crystal & symmetry & system & theory & remark & σ$_{uniaxial}$ (tensile > 0) [GPa] \\
\hline
Sr$_2$RuFeO$_6$ & C2/m & uniaxial strain ε = -1% along [100] & HSE06 & - & -2.532 \\
GaIn$_3$N$_2$Sb$_2$ & Pm & uniaxial strain ε = +2.4% along [001] & PBEsol & - & 1.541 \\
YbPt$_5$ & P6/mmm & uniaxial strain ε = +2.4% along [0001] & r2SCAN & - & 7.443 \\
Lu3ScSb4 & Pm-3m & +3% uniaxial strain along [111] & PBEsol & - & 1.685 \\
Mn$_2$GeSe$_4$ & I-42m & -2.4% strain along the [001] axis, no transverse cell relaxation & PBEsol & - & -1.536 \\
NdNiAl2 & Cmcm & -1% uniaxial strain along [001] & PBEsol & - & -0.793 \\
Sn2WMoS8 & P3m1 & -1% uniaxial strain along [1-100] & rev-vdW-DF2 & - & -1.732 \\
ZnSiO$_3$ & Ibam & +2% strain along the [001] axis, no transverse cell relaxation & r2SCAN+D3(BJ) & - & 6.388 \\
Sc2Cu2Ga & P4/mbm & +2.4% uniaxial strain along [110], other dimensions held & PBEsol & - & 3.366 \\
D03 Fe$_3$Al & - & uniaxial strain ε = +0.75% along [110] & r2SCAN & doubtful: the cells may differ in a second way, such as a distortion that only some of them made, so their differences needn't come from the stated change & -6.283 \\
cubic Laves phase TiCr$_2$ & - & uniaxial strain ε = -2.4% along [111] & r2SCAN & - & -5.215 \\
La$_2$NiO$_4$ & I4/mmm & uniaxial strain ε = +3% along [001] & PBEsol & not the ground state; doubtful & 3.986 \\
ordered Mo$_{0.5}$W$_{0.5}$O$_3$ & P4mm & uniaxial strain ε = -2.4% along [110] & r2SCAN & - & -11.06 \\
ScNiGa & P-62m & uniaxial strain ε = +1.5% along [1-100] & r2SCAN & - & 1.685 \\
inverse perovskite Ti$_3$AlN & - & uniaxial strain ε = +1.2% along [001] & r2SCAN-L & - & -0.466 \\
Bi-IV & - & uniaxial strain ε = +4.5% along [001] & PBEsol & - & 2.001 \\